* ScTi₂Ru₃ (P-3m1, trigonal): r2SCAN atomic volume 15.0 Å^3/atom
* Mo₅Si₂N₄Te₆S₂ (P3, trigonal): HSE06 atomic volume 20.8 Å^3/atom
* Nd₄O₅Se (P-3m1, trigonal): r²SCAN+rVV10 atomic volume 17.2 Å^3/atom
* SrPt₄As₆ (C2/c, monoclinic): HSE06 atomic volume 19.6 Å^3/atom